First-principles data

| compound | theory | remark | harmonic cV at 500 K [J/(g K)] | harmonic cV at 600 K [J/(g K)] |
|---|---|---|---|---|
| 80Al2O3–12Sc2O3–8La2O3 glass (mol%) | r2SCAN+rVV10 | a learned potential made the glass | 0.850 | 0.891 |
| 30.7In2O3–39.2ZnO–30.1ZrO2 glass (mol%) | r2SCAN+rVV10 | a learned potential made the glass | 0.475 | 0.488 |
| 40.9Al2O3–48.5HfO2–10.6Ta2O5 glass (mol%) | r2SCAN+rVV10 | a learned potential made the glass | 0.476 | 0.497 |
| C64Si36 glass (density 2.861 g/cm³) | r2SCAN+rVV10 | a learned potential made the glass | 1.05 | 1.13 |